First-principles data

Within PBE, trigonal ordered K<sub>0.5</sub>Na<sub>0.5</sub>Cl (P-3m1, trigonal) (biaxially strained by -0.75% in the (0001) plane) is found to have a cell volume per atom of 27.2 Å^3/atom.